Simulation summary

We ran r2SCAN on Mg-doped Σ3 (112)[1-10] symmetric tilt grain boundary of fcc Al (0.78 nm² per solute atom) (remark: not checked against measurements) and found that its free-surface segregation energy, ΔE_seg^FS, relative to substitutional solute in bulk Al, with the solute where cleavage leaves it (negative = segregation favored) is -0.21 eV.